Simulation summary

SrAgSi3 in I4mm
functional: r²SCAN
density of states N(E) averaged over approximately E_F ± 0.2 eV: 0.219 states/eV per atom

SbS2 in C2/m, no. 12
functional: r2SCAN+D3(BJ)-ATM+SOC
remark: doubtful: it includes the strain energy of another functional's geometry
E_f: -0.3 eV atom⁻¹

Mo3CP2 in R32
functional: HSE06
theoretical band gap: 0.0 eV

ScAlN2 in Pmmn
functional: AM05
average volume per atom: 10 A^3/atom

TeBr3 in Cm, no. 8
functional: HSE06+D3
average volume per atom: 37 A^3/atom

NbAu3 in P4/mmm
functional: HSE06
elastic stiffness constant C13: 144.6 GPa
elastic stiffness constant C33: 208.2 GPa
elastic stiffness constant C44: 65.19 GPa
Voigt-Reuss-Hill Poisson ratio ν_VRH: 0.373
isotropic aggregate V_P: 3.726 km/s
v_t (polycrystal): 1.678 km/s

Ta3Nb2CN4 in P-6m2
functional: r²SCAN
300 K lattice-scattering resistivity in the basal plane: 15.49 uOhm cm
phonon resistivity ρ_ph parallel to c at room temperature: 212.2 uOhm cm
electron-phonon coupling parameter: 0.222
mean free path of electrons at room temperature: 10.42 nm

BaMgBO3F in P-6, no. 174
functional: SevenNet-l3i5 (machine-learned potential)
average volume per atom: 14 A^3/atom